formula & theory & result \\
\hline
SrSb2O6 (10-12) [P-31m]/Se (10-10) [P3_121] heterointerface & r²SCAN+rVV10 with HSE06 band edges & barrier height for holes going from SrSb2O6 to Se -2.54 eV; barrier height for electrons going from Se to SrSb2O6 0.74 eV \\
BaZrN2 (001) [P4/nmm]/BaZrO3 (100) [Pm-3m] heterointerface & r²SCAN+rVV10 with HSE06 band edges & barrier height for holes going from BaZrN2 to BaZrO3 1.61 eV; barrier height for electrons going from BaZrO3 to BaZrN2 -1.09 eV \\